First-principles data

aqueous oxidation of the Si-Si bond of SiH(NH2)2-SiH3 (a cluster model of silicon-rich nitride) by H2O2, 3 more waters included explicitly, 1 mol dm⁻³ etchant, oxidation proceeds stepwise by r2SCAN-D4/SMD//B3LYP-D4 (remark: this method missed its lab check; the change with temperature is unreliable; rough, as its top isn't a saddle) → log10 of the Eyring rate constant per bond (s⁻¹) at 80 °C and 1 M etchant 4.4
Hf adatom on Ag(100) by PBEsol (remark: the same calculation in r2SCAN+rVV10 missed its lab check on metal adatoms) → E_ads (vs. isolated atom, negative = bound) -4.169 eV
bare GaAs (110) substrate, surface Ga atom (bonded to 3 As, and to Co of the adsorbate; 0.3 Å below the adsorbate-free surface's top heavy atom) beside intact adsorbed CoCp(CO)2, θ = 0.74 nm⁻² by PBEsol ΔSCF on r2SCAN+rVV10 geometries (remark: its lab check passed, but had no case like this) → ΔBE(Ga 2p3/2) vs. the substrate peak 0.12 eV
SiH4 adsorbed on Si-terminated MnP-type RhSi(011) (axes b < a < c) precovered with 4.4 CH2CHCH2 per nm², cell cross-section 1.58 nm^2 by RPBE//rev-vdW-DF2 (remark: the same calculation in rev-vdW-DF2 missed its lab check on clean surfaces) → Ead (negative = bound) 0.08 eV
ZrHfO4 (space group Pc), Y at the Hf position paired with La at the Zr position (Y_{Hf}–La_{Zr}), polar orthorhombic phase, Hf and Zr in alternate (001) planes, charge -1, spin 1/2, about C1 symmetry, nucleus: O with 1 Zr at 2.10 Å, 2 Hf at 2.12 to 2.28 Å and 1 La at 2.45 Å, 4.7 Å from the atom with the most spin by r2SCAN on HSE06 geometries (remark: this charge is never the stable one) → eQV_zz/h at the ¹⁷O nucleus -1.48 MHz, spin density integrated over the atom's Voronoi cell 0.023 electrons
elementary step N2O* ⟶ NO* + N* on a Ru(0001) surface precovered with 2,3-dimethylbutadiene at 1.3 nm⁻², 1.59 nm² cell, dmbd: 2,3-dimethylbutadiene by RPBE//rev-vdW-DF2 → activation energy from the adsorbed reactant 0.02 eV, activation energy of the reverse reaction from the separately adsorbed products 2.26 eV, ETS relative to the gas-phase reactant -0.21 eV
atomic B on the stepped Ir(211) surface, 1.4 B atoms per nm², energetically preferred site by r2SCAN+rVV10 on rescaled rev-vdW-DF2 geometries (remark: the same calculation in rev-vdW-DF2 missed its lab check on pure metals) → E_ads(B) vs. BH3(g) − 3/2 H2(g) (exothermic if < 0) -2.28 eV
Si(100)-(2×1), with one Br on each dimer atom, after replacing 6.8 Br per nm² by F, reaction Br(surface) + 1/2 F2(g) → F(surface) + 1/2 Br2(g), 1.18 nm² cell by HSE06//r2SCAN+rVV10 (remark: r2SCAN+rVV10 missed its lab check on metals) → mean ΔE_rxn from zero up to this coverage -2.53 eV
AlN(0001) 2×2 (N adatoms, H-covered), reaction GeH4(g) + H* → GeH3* + H2(g) (exchange with a surface group; the molecule's H atom bonds to the surface group's H atom, and the rest of the molecule stays on the surface) at a surface N adatom, periodic surface cell, 1.00 nm² by rev-vdW-DF2//r2SCAN+rVV10 (remark: not checked against measurements) → E_ads of the unreacted molecule (negative = bound) -0.22 eV
α-Ga2O3:W (R-3c) with 1.56% of Ga replaced by W (6.5 × 10^20 cm^-3), regularly spaced neutral dopants, constrained to the pristine r2SCAN cell, no SO coupling by TASK on r2SCAN geometries (remark: not checked against measurements) → calculated undoped host band gap 4.573 eV
amorphous InGaO_x (In/Ga = 1/1), O atom (neighbours Ga at 1.83 Å (which has 4 O), In at 2.06 Å (5 O), In at 2.26 Å (5 O); 3.36 Å from the defect) at an O vacancy with one H 3.7 Å away (charge -1; as H on metal; the missing O was bonded to 1 In and 2 Ga; the metals nearest to the vacant site are In at 1.5 Å, In at 2.0 Å, In at 2.4 Å, In at 3.3 Å and Ga at 3.3 Å) by r²SCAN (remark: not checked against measurements; a learned potential made the glass; it may ionize in a larger cell; metals trap two of the electrons, and in HSE06 such forms are almost never as stable as charge +1; without the cell's charged background, about 0.2 eV higher per unit of positive charge; with the core hole its sign may differ) → initial-state ΔBE(O 1s) vs. the O mean in the defect-free film -0.35 eV, initial-state ΔBE(O 1s) vs. the same atom without the defect -0.45 eV
the reaction SiClN(CH3)2* → N(CH3)2* + SiCl* on Sc/Si-terminated ScSi(010) (axes c < a < b) by optB88-vdW//rev-vdW-DF2 (remark: not checked against measurements; a bond is so stretched that an adsorbate may be little more than its pieces) → ΔrE for separately adsorbed species -0.91 eV